Simulation summary

[r2SCAN] Ca2Au3Zn4Ga (space group P-4m2): width of the energy range where the principal components of Re ε differ in sign = 0.00 eV, ⟨ε_2^inter⟩ (800–2500 nm) = 41
[r2SCAN] monoclinic In2 Ni4 Y3 (space group C2/m): width of the energy range where the principal components of Re ε differ in sign = 0.00 eV, ⟨ε_2^inter⟩ (800–2500 nm) = 37
[r2SCAN] AuSc4TeSe2 (space group P2/m): width of the energy range where the principal components of Re ε differ in sign = 0.00 eV, ⟨ε_2^inter⟩ (800–2500 nm) = 25
[r2SCAN] orthorhombic Ag5 Mg2 Zn1 (space group Pbam): width of the energy range where the principal components of Re ε differ in sign = 0.00 eV, ⟨ε_2^inter⟩ (800–2500 nm) = 14
[r2SCAN] SrScPt (space group P4/nmm): width of the energy range where the principal components of Re ε differ in sign = 0.00 eV, ⟨ε_2^inter⟩ (800–2500 nm) = 21
[r2SCAN] Ba2Ag3AuGa4 (space group P-4m2): width of the energy range where the principal components of Re ε differ in sign = 0.00 eV, ⟨ε_2^inter⟩ (800–2500 nm) = 38
[r2SCAN] tetragonal Pd1 Rh1 Y2 (space group P4/mmm): width of the energy range where the principal components of Re ε differ in sign = 0.00 eV, ⟨ε_2^inter⟩ (800–2500 nm) = 25
[r2SCAN] orthorhombic La2 Ni5 Zn5 (space group Pmmm): width of the energy range where the principal components of Re ε differ in sign = 0.00 eV, ⟨ε_2^inter⟩ (800–2500 nm) = 37
[r2SCAN] orthorhombic Ag10 Ca1 Ga2 (space group Fmmm): width of the energy range where the principal components of Re ε differ in sign = 0.00 eV, ⟨ε_2^inter⟩ (800–2500 nm) = 52
[r2SCAN] orthorhombic Ba1 Mg6 Sr6 (space group Immm): width of the energy range where the principal components of Re ε differ in sign = 0.00 eV, ⟨ε_2^inter⟩ (800–2500 nm) = 28
[r2SCAN] hexagonal Ag1 Ni1 P2 Sr2 (space group P-6m2): width of the energy range where the principal components of Re ε differ in sign = 0.48 eV, ⟨ε_2^inter⟩ (800–2500 nm) = 10
[r2SCAN] tetragonal Ag2 Ge2 Pr1 (space group I4/mmm): width of the energy range where the principal components of Re ε differ in sign = 0.00 eV, ⟨ε_2^inter⟩ (800–2500 nm) = 30
[r2SCAN] orthorhombic Cu3 Si1 (space group Pmmm): width of the energy range where the principal components of Re ε differ in sign = 0.00 eV, ⟨ε_2^inter⟩ (800–2500 nm) = 32
[r2SCAN] rhombohedral Ag2 Al7 Yb3 (space group R-3m): width of the energy range where the principal components of Re ε differ in sign = 0.00 eV, ⟨ε_2^inter⟩ (800–2500 nm) = 47
[r2SCAN] orthorhombic Al4 Cu1 Rh3 (space group Pmmm): width of the energy range where the principal components of Re ε differ in sign = 0.00 eV, ⟨ε_2^inter⟩ (800–2500 nm) = 32
[r2SCAN] Ta3NbW (space group C2/m): width of the energy range where the principal components of Re ε differ in sign = 0.00 eV, ⟨ε_2^inter⟩ (800–2500 nm) = 23
[r2SCAN] Sr2Ni2Ag (space group Immm): width of the energy range where the principal components of Re ε differ in sign = 0.00 eV, ⟨ε_2^inter⟩ (800–2500 nm) = 24
[r2SCAN] orthorhombic Mo6 V5 Zr1 (space group Immm): width of the energy range where the principal components of Re ε differ in sign = 0.00 eV, ⟨ε_2^inter⟩ (800–2500 nm) = 43
[r2SCAN] trigonal Ba2 In1 Pd4 Sn1 (space group P-3m1): width of the energy range where the principal components of Re ε differ in sign = 0.00 eV, ⟨ε_2^inter⟩ (800–2500 nm) = 13
[r2SCAN] orthorhombic Au2 Ba1 In2 (space group Pnma): width of the energy range where the principal components of Re ε differ in sign = 0.00 eV, ⟨ε_2^inter⟩ (800–2500 nm) = 43
[r2SCAN] orthorhombic Rh4 Sn5 (space group Fmmm): width of the energy range where the principal components of Re ε differ in sign = 0.00 eV, ⟨ε_2^inter⟩ (800–2500 nm) = 33
[r2SCAN] tetragonal Bi1 Ti8 (space group I4/mmm): width of the energy range where the principal components of Re ε differ in sign = 0.00 eV, ⟨ε_2^inter⟩ (800–2500 nm) = 42
[r2SCAN] Sr2Pd3PtSi4 (space group P-4m2): width of the energy range where the principal components of Re ε differ in sign = 0.00 eV, ⟨ε_2^inter⟩ (800–2500 nm) = 37
[r2SCAN] tetragonal Al1 Sn1 Zn1 (space group P4/nmm): width of the energy range where the principal components of Re ε differ in sign = 0.00 eV, ⟨ε_2^inter⟩ (800–2500 nm) = 69